When ordered Ag2In2.5Ga0.5 in C2/m is calculated with r²SCAN, the Ag–Ga nearest-neighbor distance is 2.76 angstrom and the Ag–In nearest-neighbor distance is 2.88 angstrom.
When Mn5Co6Ru in Cmmm is calculated with r²SCAN, the Co–Ru nearest-neighbor distance is 2.47 angstrom and the Mn–Co nearest-neighbor distance is 2.47 angstrom.
When Ca2TiPt3Si4 in P-4m2 is calculated with r²SCAN, the Pt–Si nearest-neighbor distance is 2.42 angstrom, the Ti–Si nearest-neighbor distance is 2.54 angstrom and the Ca–Si nearest-neighbor distance is 3.13 angstrom.
When C7H16AgB11N4 in P-1 is calculated with r2SCAN+rVV10, the C–H nearest-neighbor distance is 1.08 angstrom, the C–N nearest-neighbor distance is 1.15 angstrom, the B–H nearest-neighbor distance is 1.19 angstrom and the Ag–H nearest-neighbor distance is 2.10 angstrom.